Computed values

Formula & Space group & Theory & Volume [Å³/atom] \\
\hline
K2PbIF6 & Fm-3m & LDA & 21.4 \\